{"formula": "unmodified copper (111)", "case": "ordered monolayer of the phosphonic acid C6H7O3P (R-PO(OH)2 → RPO3* + H2, R = phenyl)", "xc": "rev-vdW-DF2", "remark": "not checked against measurements; a small difference, which magnifies errors; at one density or more, includes a rearrangement of the surface; at one density or more, without spin, though the layer may be magnetic", "reaction energy ΔE_r per molecule inserted into the monolayer (from 4.55 to 5.21 molecules/nm², negative if downhill) [eV]": 6.0}
{"formula": "bare (1̄11) surface of the monoclinic polymorph of HfO₂", "case": "ordered monolayer of the thiol C4H10S (R-SH → RS* + H*, R = butyl, H* on a surface anion)", "xc": "rev-vdW-DF2", "remark": "not checked against measurements; a small difference, which magnifies errors; at one density or more, protons moved, so the layer isn't quite the equation's product", "reaction energy ΔE_r per molecule inserted into the monolayer (from 2.29 to 4.58 molecules/nm², negative if downhill) [eV]": -1.0}